Simulation summary

crystal	space group	case	method	remark	result
SeMoO6	P4/mmm	fixed WMoO6 cell	PBEsol+U	-	density of states within about 0.2 eV of the Fermi energy 0.546 states/eV per atom
Sr2HfSnO6	I4/m	-	DFT-PBEsol	without LO-TO splitting	highest Γ-point phonon frequency 794 cm^-1
CoCu3	Pmmm	-	DFT (LDA)	-	net magnetization 0.35 μB per atom
LaScGaN3	P3m1	fixed YScGaN3 cell	DFT-PBE	-	calculated smallest valence-to-conduction band gap at the same k-point 0.751 eV
Fe2Co3Ni3	P4mm	-	EAM (force field)	-	elastic stiffness constant C44 107.5 GPa; Poisson's ratio (Hill) 0.333; polycrystalline longitudinal sound velocity 5.283 km s⁻¹; S-wave velocity of the polycrystalline material 2.647 km s⁻¹; Debye temperature (elastic) 395.3 K
ordered W0.5Mo0.5Se2	-	nanosheet, +1% in-plane biaxial strain	HSE03	-	ionisation energy 5.58 eV
Pd5NiSi3	Amm2	-	rSCAN	-	calculated band gap Eg 0.00 eV
Ba2TiSnO6	P4/mmm	-	DFT-PBE	-	calculated smallest valence-to-conduction band gap at the same k-point 2.110 eV